Computed values

When Li2(BF4)F [C2/c, #15] is calculated with DFT (r2SCAN), the magnetic moment is 0.00 Bohr magnetons per atom.
When LiSr2Ga7 [C222] is calculated with DFT (r2SCAN), the magnetic moment is 0.00 Bohr magnetons per atom.
When Ba3AgSn3 [C2/m, #12] is calculated with r²SCAN+rVV10, the magnetic moment is 0.00 Bohr magnetons per atom.
We ran DFT (r2SCAN) on LaMgPdSi2 [P4/nmm] and found that its magnetic moment is 0.00 Bohr magnetons per atom.